DFT results

Heusler Ni2HfSn, DFT-r2SCAN optimised crystal structure by PBEsol + Boltzmann transport with a constant mean free path (remark: not checked against measurements) → transverse orbital magnetoresistance Δρ/ρ (averaged over three axes, with field times mean free path at 100 T nm) 0.62 %, transverse orbital magnetoresistance Δρ/ρ (averaged over three axes, with field times mean free path at 1000 T nm) 38 %, longitudinal orbital magnetoresistance Δρ/ρ (averaged over three axes, with field times mean free path at 100 T nm) 0.16 %, longitudinal orbital magnetoresistance Δρ/ρ (averaged over three axes, with field times mean free path at 1000 T nm) 3.1 %
Rh6Sn5B2 (space group P-62m), DFT-r2SCAN optimised crystal structure by LAK + Boltzmann transport with a constant mean free path (remark: not checked against measurements) → transverse orbital magnetoresistance Δρ/ρ (averaged over three axes, with field times mean free path at 100 T nm) 3.6 %, transverse orbital magnetoresistance Δρ/ρ (averaged over three axes, with field times mean free path at 1000 T nm) 83 %, longitudinal orbital magnetoresistance Δρ/ρ (averaged over three axes, with field times mean free path at 100 T nm) 1.9 %, longitudinal orbital magnetoresistance Δρ/ρ (averaged over three axes, with field times mean free path at 1000 T nm) 20 %
In3Te4 (space group R-3m), DFT-r2SCAN optimised crystal structure by HSE06 + Boltzmann transport with a constant mean free path (remark: not checked against measurements; without dispersion, so weakly bound layers or chains may lie too far apart) → transverse orbital magnetoresistance Δρ/ρ (averaged over three axes, with field times mean free path at 100 T nm) 1.0 %, transverse orbital magnetoresistance Δρ/ρ (averaged over three axes, with field times mean free path at 1000 T nm) 63 %, longitudinal orbital magnetoresistance Δρ/ρ (averaged over three axes, with field times mean free path at 100 T nm) 0.14 %, longitudinal orbital magnetoresistance Δρ/ρ (averaged over three axes, with field times mean free path at 1000 T nm) 5.3 %
Rh2B (space group Pnma), r2SCAN-optimized geometry with lattice parameters b < a < c by LAK + Boltzmann transport with a constant mean free path (remark: not checked against measurements) → transverse orbital magnetoresistance Δρ/ρ (averaged over three axes, with field times mean free path at 100 T nm) 2.6 %, transverse orbital magnetoresistance Δρ/ρ (averaged over three axes, with field times mean free path at 1000 T nm) 53 %, longitudinal orbital magnetoresistance Δρ/ρ (averaged over three axes, with field times mean free path at 100 T nm) 1.2 %, longitudinal orbital magnetoresistance Δρ/ρ (averaged over three axes, with field times mean free path at 1000 T nm) 18 %
hexagonal Laves phase LaOs2, DFT-r2SCAN optimised crystal structure by PBEsol + Boltzmann transport with a constant mean free path (remark: not checked against measurements) → transverse orbital magnetoresistance Δρ/ρ (averaged over three axes, with field times mean free path at 100 T nm) 2.2 %, transverse orbital magnetoresistance Δρ/ρ (averaged over three axes, with field times mean free path at 1000 T nm) 52 %, longitudinal orbital magnetoresistance Δρ/ρ (averaged over three axes, with field times mean free path at 100 T nm) 0.79 %, longitudinal orbital magnetoresistance Δρ/ρ (averaged over three axes, with field times mean free path at 1000 T nm) 11 %
Sc2Ni2Sn (space group P4/mbm), r2SCAN structure by PBEsol + Boltzmann transport with a constant mean free path (remark: not checked against measurements) → transverse orbital magnetoresistance Δρ/ρ (averaged over three axes, with field times mean free path at 100 T nm) 0.99 %, transverse orbital magnetoresistance Δρ/ρ (averaged over three axes, with field times mean free path at 1000 T nm) 28 %, longitudinal orbital magnetoresistance Δρ/ρ (averaged over three axes, with field times mean free path at 100 T nm) 0.39 %, longitudinal orbital magnetoresistance Δρ/ρ (averaged over three axes, with field times mean free path at 1000 T nm) 6.9 %
A15 V3As (space group Pm-3n), DFT-r2SCAN optimised crystal structure by r2SCAN + Boltzmann transport with a constant mean free path (remark: not checked against measurements) → transverse orbital magnetoresistance Δρ/ρ (averaged over three axes, with field times mean free path at 100 T nm) 4.6 %, transverse orbital magnetoresistance Δρ/ρ (averaged over three axes, with field times mean free path at 1000 T nm) 96 %, longitudinal orbital magnetoresistance Δρ/ρ (averaged over three axes, with field times mean free path at 100 T nm) 1.4 %, longitudinal orbital magnetoresistance Δρ/ρ (averaged over three axes, with field times mean free path at 1000 T nm) 17 %
ScOsGe (space group P-62m), DFT-r2SCAN optimised crystal structure by HSE06 + Boltzmann transport with a constant mean free path (remark: not checked against measurements) → transverse orbital magnetoresistance Δρ/ρ (averaged over three axes, with field times mean free path at 100 T nm) 0.58 %, transverse orbital magnetoresistance Δρ/ρ (averaged over three axes, with field times mean free path at 1000 T nm) 37 %, longitudinal orbital magnetoresistance Δρ/ρ (averaged over three axes, with field times mean free path at 100 T nm) 0.39 %, longitudinal orbital magnetoresistance Δρ/ρ (averaged over three axes, with field times mean free path at 1000 T nm) 21 %